First-principles data

## AgCuAu2S8 (P2)
PET-OMat-S (machine-learned potential) results
θ_D from elastic constants: 223.9 K

## GaCdPd6 (P-6m2)
DFT-PBEsol results
B_0: 176 GPa

## ordered LaInZnTe0.5Se2.5 (Pm)
hybrid DFT (HSE06) results
effective mass of electrons: 0.33 mₑ

## Ga5Mn (I4/mcm), Zn atom occupying a Ga lattice site (9-fold site), 1/20 substitution
DFT (r2SCAN) results
a-axis lattice constant: 6.420 Å
lattice constant c: 9.748 Å
average of the 9 shortest interatomic distances from the doping site: 2.748 Å
relative change in mean atomic volume: -0.018 %

## TaB (Cmcm)
DFT (r2SCAN) results
N(E) within ~0.4 eV of E_F: 0.199 states/eV per atom

## MnKF4(010) surface (P21/c), thickness t = 11.5 Å
DFT (r2SCAN) results
conduction band minimum below the vacuum level: 4.11 eV

## Nb3Se4 (P63/m), Rh atom occupying a Nb lattice site, 1/12 substitution
DFT-PBEsol results
energy of substitution: 1.73 eV

## HgZnSSe (Cm), Te substituting for S (next to 1 Hg and 3 Zn), 1 in 9
DFT (LDA) results
remark: doubtful: it includes the strain energy of another functional's geometry
energy of substitution: 0.50 eV